Computed values

InGaBi (space group I4mm); r²SCAN+rVV10; Fermi-level DOS projected onto In 5s orbitals (per eV per In atom) 0.13; Fermi-level DOS projected onto In 5p orbitals (per eV per In atom) 0.29; Fermi-level DOS projected onto Ga 4s orbitals (per eV per Ga atom) 0.11; Fermi-level DOS projected onto Ga 4p orbitals (per eV per Ga atom) 0.29; Fermi-level DOS projected onto Bi 6s orbitals (per eV per Bi atom) 0.045; Fermi-level DOS projected onto Bi 6p orbitals (per eV per Bi atom) 0.55
orthorhombic Pd8GaSn2 (space group Immm); r2SCAN; Fermi-level DOS projected onto Pd 4d orbitals (per eV per Pd atom) 0.20; Fermi-level DOS projected onto Ga 4s orbitals (per eV per Ga atom) 0.071; Fermi-level DOS projected onto Ga 4p orbitals (per eV per Ga atom) 0.31; Fermi-level DOS projected onto Sn 5s orbitals (per eV per Sn atom) 0.072; Fermi-level DOS projected onto Sn 5p orbitals (per eV per Sn atom) 0.33
tetragonal LaAu2Zn6 (space group P4/mmm); r2SCAN; Fermi-level DOS projected onto La 5d orbitals (per eV per La atom) 0.79; Fermi-level DOS projected onto La 4f orbitals (per eV per La atom) 0.11; Fermi-level DOS projected onto Au 5d orbitals (per eV per Au atom) 0.064; Fermi-level DOS projected onto Zn 3d orbitals (per eV per Zn atom) 0.005
tetragonal Sr3AgO4 (space group P4/mmm); r2SCAN; Fermi-level DOS projected onto Ag 4d orbitals (per eV per Ag atom) 0.24; Fermi-level DOS projected onto Sr 4d orbitals (per eV per Sr atom) 0.006; Fermi-level DOS projected onto O 2p orbitals (per eV per O atom) 0.13
Ca2CuIn8 (space group P4/mmm); r2SCAN; Fermi-level DOS projected onto Ca 3d orbitals (per eV per Ca atom) 0.39; Fermi-level DOS projected onto Cu 3d orbitals (per eV per Cu atom) 0.12; Fermi-level DOS projected onto In 5s orbitals (per eV per In atom) 0.096; Fermi-level DOS projected onto In 5p orbitals (per eV per In atom) 0.32
orthorhombic CaY3Ag2 (space group Pmc2_1); r2SCAN; Fermi-level DOS projected onto Ca 3d orbitals (per eV per Ca atom) 0.70; Fermi-level DOS projected onto Y 4d orbitals (per eV per Y atom) 1.11; Fermi-level DOS projected onto Ag 4d orbitals (per eV per Ag atom) 0.052
trigonal Tl3CdNp2O9 (space group P-3m1); r²SCAN+U; Fermi-level DOS projected onto Tl 6s orbitals (per eV per Tl atom) 0.51; Fermi-level DOS projected onto Tl 6p orbitals (per eV per Tl atom) 0.027; Fermi-level DOS projected onto Cd 4d orbitals (per eV per Cd atom) 0.026; Fermi-level DOS projected onto Np 6d orbitals (per eV per Np atom) 0.019; Fermi-level DOS projected onto Np 5f orbitals (per eV per Np atom) 0.12; Fermi-level DOS projected onto O 2p orbitals (per eV per O atom) 0.35
tetragonal Zr3Pd2Al (space group P4/mmm); r2SCAN; Fermi-level DOS projected onto Zr 4d orbitals (per eV per Zr atom) 1.27; Fermi-level DOS projected onto Pd 4d orbitals (per eV per Pd atom) 0.37; Fermi-level DOS projected onto Al 3p orbitals (per eV per Al atom) 0.23
cubic NiSn2 (space group Fm-3m); r2SCAN; Fermi-level DOS projected onto Ni 3d orbitals (per eV per Ni atom) 0.42; Fermi-level DOS projected onto Sn 5s orbitals (per eV per Sn atom) 0.10; Fermi-level DOS projected onto Sn 5p orbitals (per eV per Sn atom) 0.21
RhIr2Sn4 (space group C2/m); r2SCAN; Fermi-level DOS projected onto Rh 4d orbitals (per eV per Rh atom) 0.31; Fermi-level DOS projected onto Ir 5d orbitals (per eV per Ir atom) 0.41; Fermi-level DOS projected onto Sn 5s orbitals (per eV per Sn atom) 0.043; Fermi-level DOS projected onto Sn 5p orbitals (per eV per Sn atom) 0.30
tetragonal La3AuN (space group P4/mbm); r²SCAN+rVV10; Fermi-level DOS projected onto La 5d orbitals (per eV per La atom) 0.89; Fermi-level DOS projected onto La 4f orbitals (per eV per La atom) 0.077; Fermi-level DOS projected onto Au 5d orbitals (per eV per Au atom) 0.12; Fermi-level DOS projected onto N 2p orbitals (per eV per N atom) 0.047
ErAuIn (space group P-62m); r2SCAN; Fermi-level DOS projected onto Er 5d orbitals (per eV per Er atom) 0.47; Fermi-level DOS projected onto Au 5d orbitals (per eV per Au atom) 0.054; Fermi-level DOS projected onto In 5s orbitals (per eV per In atom) 0.023; Fermi-level DOS projected onto In 5p orbitals (per eV per In atom) 0.26